1. Zn2BeS3(010) slab (Imm2), t_film = 21.9 Å: DFT-r2SCAN ionization potential (IP) 6.26 eV
2. CdZn3S3Se (Pmm2), neutral Zn vacancy (site 3 of 3), 32-atom cell, from the pure elements: DFT (LDA) (remark: doubtful: it includes the strain energy of another functional's geometry) E_form 4.14 eV
3. Zn4Ag(110) slab (I4/m), t_film = 4.3 Å: DFT-r2SCAN work function φ 4.25 eV
4. Sn6InCu3Au2 (P-3m1): DFT-HSE06 (remark: doubtful: it includes the strain energy of another functional's geometry) formation energy per atom -0.03 eV per atom
5. SnCd2GeAs4(100) slab (I-4), t_film = 9.0 Å: DFT-r2SCAN mean nearest-neighbor separation 2.525 Å, separation of the film's two opposite outermost atomic planes 9.064 Å, shortest interatomic distance 2.437 Å
6. Au4Cu2Zn3 (C2/m), (010) surface, 5.7 Å film: DFT (LDA) (remark: doubtful) electronic DOS in a window of about ±0.2 eV centered on the Fermi energy 0.363 states/eV per atom
7. SnSr4P(101) slab (P4/mmm), t_film = 17.4 Å: MS-B86bl (remark: doubtful: it includes the strain energy of another functional's geometry) specific surface energy 0.36 J m⁻²
8. Zn3HgBe2S6(100) slab (C2), t_film = 16.7 Å: DFT (LDA) ionization potential (IP) 6.11 eV